First-principles data

At the DFT (r2SCAN) level, Hf2MoZn (P4/mmm) shows an absorptive part ε<sub>2</sub> of the interband dielectric function averaged from 800 to 2500 nm of 27.
At the DFT (r2SCAN) level, monoclinic Pd<sub>3</sub>AuBi (P2<sub>1</sub>/m) shows an absorptive part ε<sub>2</sub> of the interband dielectric function averaged from 800 to 2500 nm of 45.
At the DFT (r2SCAN) level, hexagonal YbPdTl (P-62m) shows an absorptive part ε<sub>2</sub> of the interband dielectric function averaged from 800 to 2500 nm of 50.
According to DFT (r2SCAN), orthorhombic La<sub>3</sub>Pd<sub>2</sub>Pt (Cmmm) has an absorptive part ε<sub>2</sub> of the interband dielectric function averaged from 800 to 2500 nm of 9.6.
According to DFT (r2SCAN), orthorhombic Y<sub>3</sub>ReB<sub>7</sub> (Cmcm) has an absorptive part ε<sub>2</sub> of the interband dielectric function averaged from 800 to 2500 nm of 19.
At the DFT (r2SCAN) level, tetragonal Ti<sub>4</sub>CrCo<sub>3</sub> (P4/mmm) shows an absorptive part ε<sub>2</sub> of the interband dielectric function averaged from 800 to 2500 nm of 28.
At the DFT (r2SCAN) level, monoclinic Ti<sub>4</sub>PTe<sub>5</sub> (C2/m) shows an absorptive part ε<sub>2</sub> of the interband dielectric function averaged from 800 to 2500 nm of 23.
At the DFT (r2SCAN) level, Sc3RuIn (Fmmm) shows an absorptive part ε<sub>2</sub> of the interband dielectric function averaged from 800 to 2500 nm of 40.
At the DFT (r2SCAN) level, orthorhombic Sc<sub>2</sub>Ni<sub>4</sub>Zn<sub>5</sub> (Fmmm) shows an absorptive part ε<sub>2</sub> of the interband dielectric function averaged from 800 to 2500 nm of 36.
At the DFT (r2SCAN) level, LaRu2GeN (Cmcm) shows an absorptive part ε<sub>2</sub> of the interband dielectric function averaged from 800 to 2500 nm of 32.
At the DFT (r2SCAN) level, orthorhombic ScZr<sub>2</sub>N<sub>2</sub> (Immm) shows an absorptive part ε<sub>2</sub> of the interband dielectric function averaged from 800 to 2500 nm of 21.
According to DFT (r2SCAN), hexagonal Ba<sub>4</sub>Ga<sub>5</sub> (P6<sub>3</sub>/mmc) has an absorptive part ε<sub>2</sub> of the interband dielectric function averaged from 800 to 2500 nm of 28.
According to DFT (r2SCAN), monoclinic Sc<sub>2</sub>PtGe (P2<sub>1</sub>/m) has an absorptive part ε<sub>2</sub> of the interband dielectric function averaged from 800 to 2500 nm of 32.
At the DFT (r2SCAN) level, tetragonal Y<sub>4</sub>Ni<sub>4</sub>Bi<sub>3</sub>Sb<sub>5</sub> (P-4m2) shows an absorptive part ε<sub>2</sub> of the interband dielectric function averaged from 800 to 2500 nm of 34.
At the DFT (r2SCAN) level, tetragonal Pt<sub>9</sub>GaSn<sub>2</sub> (P4/mmm) shows an absorptive part ε<sub>2</sub> of the interband dielectric function averaged from 800 to 2500 nm of 23.
At the DFT (r2SCAN) level, hexagonal Ba<sub>3</sub>Sr<sub>2</sub>Al<sub>5</sub>Sn (P-6m2) shows an absorptive part ε<sub>2</sub> of the interband dielectric function averaged from 800 to 2500 nm of 26.